compound, symmetry, system, functional, ⁴A2→⁴T2 transition energy of Cr³⁺ [eV], Cr(III) ⁴T1(F) vertical excitation energy [eV]
wolframite-type ScNbO4, P2/c, -, NEVPT2, 1.805, 2.82
F7OPSn, #61, "ion: Cr3+, site: Sn", NEVPT2, 1.76, 2.72
CaAl2O4 (monocalcium aluminate), #11, "ion: Cr3+, site: Al", NEVPT2, 2.23, 3.29